DFT results

In2Se [P-3m1], (0001) surface, 11.1 Å film / rMS-RPBEl / density of states within about 0.2 eV of the Fermi level 0.430 states/eV per atom
monoclinic OsBiSe(010) slab [P21/c, #14], slab thickness = 12.8 Å / DFT-r2SCAN / electron affinity 4.4 eV